First-principles data

Within GGA-PBEsol, the band of the O-H stretch of weakly hydrogen-bonded OH bonded to Si (the lower in wavenumber of 2 such; one mode per cell) at the reacting site before the step Hf-O-H* + TiCl4 → Hf-O-TiCl3* + HCl (earlier: HfCl4 binds at O-H and loses Cl as HCl, then H2O replaces the grafted group's Cl with OH, releasing HCl (three times)) on α-cristobalite SiO2(101) with a single-silanol density of 4.9 nm⁻² (computational cell 1.6 nm² in area) is found to have a mean length of the stretching bonds of 0.985 Å.